Computed values

crystal & symmetry & case & functional & remark & result \\
\hline
MnCaAs & P4/nmm, #129 & at 4.5 GPa & DFT-HSE06 & doubtful & mean atomic volume 20.0 A^3/atom \\
Zn2TlRbSb2 & P-3m1, #164 & - & DFT-PBEsol & - & heat of formation -0.17 eV per atom \\
TaI3Br & C2/m & - & rVV10 & - & lowest optical phonon frequency at Γ (imaginary shown as negative) 38.19 1/cm \\
ReFe2Si & Fm-3m & - & DFT (LDA) & doubtful: it includes the strain energy of another functional's geometry & heat of formation -0.13 eV per atom \\